formula; symmetry; functional; result
tetragonal FrTl2NbS4; I-42m; r2SCAN+rVV10; "average partial charge on francium by Bader partitioning 0.81 e; average partial charge on thallium by Bader partitioning 0.61 e; average partial charge on niobium by Bader partitioning 1.91 e; average partial charge on sulfur by Bader partitioning -0.98 e"
monoclinic Rb3CdF6; P21/c; r2SCAN; "average partial charge on rubidium by Bader partitioning 0.91 e; average partial charge on cadmium by Bader partitioning 1.63 e; average partial charge on fluorine by Bader partitioning -0.73 e"
orthorhombic UVN2; Pnma; r2SCAN; "average partial charge on uranium by Bader partitioning 1.97 e; average partial charge on vanadium by Bader partitioning 1.38 e; average partial charge on nitrogen by Bader partitioning -1.68 e"
hexagonal YZn3P3; P63/mmc; r2SCAN; "average partial charge on yttrium by Bader partitioning 1.86 e; average partial charge on zinc by Bader partitioning 0.67 e; average partial charge on phosphorus by Bader partitioning -1.29 e"